| Formula | Symmetry | Method | Theoretical band-gap energy [eV] |
|---|---|---|---|
| trigonal Cs2ZrF6 | P-3m1, trigonal | DD-r2SCANH with spin-orbit coupling | 12.6 |
| rhombohedral ThIr2Al | R-3m, rhombohedral | r2SCAN | 0.0 |